## intermetallic Ta₅Pt (space group C2/m)
r2SCAN+SOC results
calculated E_gap: 0.00 eV

## Fe3Sn (space group P63/mmc)
HSEsol results
calculated E_gap: 0.00 eV

## In₂MgSeSTe₂ (space group P1), 50% unlike-species pairs, P1 ordering
HSE06 results
calculated E_gap: 1.05 eV

## In₄GaAlN₆ (indium gallium aluminum nitride) (space group P3)
HSE06@PBE results
calculated E_gap: 1.42 eV

## intermetallic LiVIrAl (space group F-43m)
HISS results
calculated E_gap: 1.13 eV

## C₆H₅BrN₂ (space group P-1), under 1 GPa
r2SCAN+D4 results
calculated E_gap: 2.17 eV

## Pb₂HfZrF₁₂ (lead hafnium zirconium fluoride) (space group C222)
PBEsol results
calculated E_gap: 4.99 eV

## intermetallic CoCu₂ (space group P-3m1)
HSE06 results
calculated E_gap: 0.00 eV

## Ba₂CaSb₂ (barium calcium antimonide) (space group P-3m1)
HSE06 results
calculated E_gap: 0.78 eV

## D019 WIr3 (space group P63/mmc), -1.6% biaxial strain in the (11-20) plane
r2SCAN results
calculated E_gap: 0.00 eV

## RuPd₃Ge₄ (ruthenium palladium germanide) (space group Pm), (001) biaxial strain, ε = +1%
PBEsol results
calculated E_gap: 0.00 eV

## SiBi₄Se₇ (space group P-3m1), (0001) biaxial strain, ε = -3%
HSE06 results
calculated E_gap: 0.87 eV